First-principles data

Nb<sub>2</sub>W<sub>2</sub>S<sub>4</sub>Te<sub>3</sub>Se, 2D sheet by MACE-MPA-0 (machine-learned potential) → mixing enthalpy ΔH<sub>mix</sub> with respect to NbWS<sub>2</sub>Se<sub>2</sub> and NbWS<sub>2</sub>Te<sub>2</sub> in the same 2D structure 1.043 meV atom⁻¹